First-principles data

Q: What does HSEsol+SOC give for RaTe3 (P-421m)?
A: The theoretical energy gap is 1.17 eV.